Simulation summary

According to r2SCAN+rVV10, a surface O atom (bonded to Si, and to Mo of the adsorbate; level with the adsorbate-free surface's top heavy atom) beside the adsorbed product of the step O-MoOCl3* + H → O-MoOCl2* + HCl (earlier: MoOCl4 binds at O-H and loses Cl as HCl) on α-cristobalite SiO$_2$ (101) with silanol number α$_{OH}$ = 4.9 nm⁻² (single silanols) (coverage 0.61 per nm²) (remark: the product may have lower forms) has a bond length d(O-Si) of 1.61 Å and a length of the O-Mo bond to the adsorbed species of 1.91 Å.